crystal & functional & remark & result \\
\hline
H_O (one H on an O site) in amorphous In-Ga-Sn oxide with In:Ga:Sn = 4:1:1 & DD-PBE0 & a learned potential made the glass; not checked against measurements & σ(ΔE) over sites per H for vacancy filling from H2(g), q_empty = 0, q_filled = +1, EF = E_CBM 0.39 eV; σ(ΔE) over sites per H for vacancy filling from H2(g), q_empty = +2, q_filled = +1, EF = E_CBM 0.43 eV \\
H_O in a-InGaO (In:Ga = 1:5) & r2SCAN & a learned potential made the glass; not checked against measurements & σ(ΔE) over sites per H for vacancy filling from H2(g), q_empty = +2, q_filled = +1, EF = E_CBM 0.65 eV \\